First-principles data

[BEEF-vdW] CuNi2AlTe4 [I-4]: volume = 26.3 Å^3/atom
[DFT-HSE06] Cs2SrPb2Se4 [C2/m], neutral Se monovacancy (V_Se) (7-fold site), supercell size: 27 atoms, reference: pure elements (remark: doubtful: it includes the strain energy of another functional's geometry): formation enthalpy = 2.65 eV
[DFT-r2SCAN] In6P5As [C2], neutral As-on-P antisite defect (As_P) (site 3 of 3), supercell size: 36 atoms, reference: pure elements: formation enthalpy = -0.01 eV
[DFT-r2SCAN] MnCo4Pd [P2/m], (110) surface, 4.4 Å film: calculated E_gap = 0.00 eV
[HISS] Ca6NiAs2(10-10) [P-62m], 20.4 Å slab: electron work function = 2.47 eV
[DFT-PBEsol] trirutile Ta2VO6, O-site Ge (Ge_O) (site 1 of 2), 1 in every 24 substituted (remark: not the ground state; doubtful: the cell isn't fully relaxed): substitutional energy = 8.54 eV
[r2SCAN+rVV10] wolframite-type scandium niobate [P2/c], Sc-site Mn (Mn_Sc), 1 in every 4 substituted: calculated highest occupied to lowest unoccupied eigenvalue gap = 0.597 eV
[DFT-PBEsol] YAuSi [P31m], neutral Y monovacancy (V_Y), supercell of 27 atoms: D(E) averaged from about 0.4 eV below to about 0.4 eV above E_F = 0.373 states/eV per atom
[DFT-PBEsol] Cr3Co(0 0 1) [Cmcm], 4.0 Å slab (remark: doubtful): D(E) averaged from about 0.2 eV below to about 0.2 eV above E_F = 1.359 states/eV per atom, electron spin polarization in an energy window around E_F = 32.03 %, largest on-site spin moment = 1.347 Bohr magnetons
[DFT-HSE06] CaScAuTe3 [P21/m], (001) surface, 9.6 Å film: calculated E_gap = 1.09 eV
[DFT-HSE06] SrPtZn [P-62m] (remark: doubtful: it includes the strain energy of another functional's geometry): formation energy per atom = -0.70 eV atom⁻¹
[DFT-r2SCAN] Ca2La2InSnGe4 [P2/m]: density = 5.748 g/cm^3, mean distance to the closest neighbouring atom = 2.853 Å, a = 7.486 Å, cell length b = 4.458 Å, c = 7.641 Å, interaxial angle β in the conventional cell = 92.27 deg
[DFT-r2SCAN] Al2SiSe [I-42d], (110) surface, 8.0 Å film: IP = 5.29 eV
[r2SCAN+D3(BJ)-ATM] TaAgS2 [P63/mmc], (10-10) surface, 5.7 Å film (remark: doubtful: it includes the strain energy of another functional's geometry): specific surface energy = 1.21 J/m^2
[mTASK] SrMg2Ag [Cmcm], (001) surface, 4.2 Å film: calculated E_gap = 0.00 eV
[DFT-r2SCAN] SrSeV2O8 [C2/m]: a = 8.478 Å, cell length b = 5.659 Å, c = 7.299 Å, density = 3.764 g/cm^3, mean distance to the closest neighbouring atom = 1.801 Å, mean separation ⟨d⟩ between selenium and its 6 closest neighbors = 2.003 Å